DFT results

Task: estimate the r2SCAN+rVV10 result for Sb2B3N3 (space group P321).
Answer: average volume per atom 17.8 Å3/atom